Simulation summary

compound	space group	method	maximum polar LO phonon wavenumber [cm^-1]
magnesium nickel oxide Mg2NiO4	Imma	r2SCAN+U	758
NbAu3Te2Se2	Cmm2	r2SCAN and r2SCAN+rVV10	275
CuSbF7	Imma	r2SCAN and HSE06	727
CrNbO4	C2/m	r2SCAN+U and HSE06	1001
Ba5B3O9CN	C2221	r²SCAN	2120
Ba2MnO6H6	P21/c	r2SCAN+U and HSE06	3724
Sn4C2O12P2	P21/c	r²SCAN	1660
LiAlSe2	Pna21	r²SCAN	421